With r2SCAN+U, we obtain for kutnohorite CaMn(CO3)2 (remark: without LO-TO splitting) a top zone-centre optical mode of 1433 1/cm.

Calculations on SnTe (tin monotelluride) (space group No. 62) with r2SCAN+rVV10 (remark: without LO-TO splitting) yield a top zone-centre optical mode of 149 1/cm.

Calculations on YFe2Ge2 (space group No. 139) with r²SCAN (remark: without LO-TO splitting) yield a top zone-centre optical mode of 258 1/cm.

Calculations on Zn2Ti2SnO7 (space group Cmcm) with r²SCAN (remark: has imaginary modes; without LO-TO splitting) yield a top zone-centre optical mode of 809 1/cm.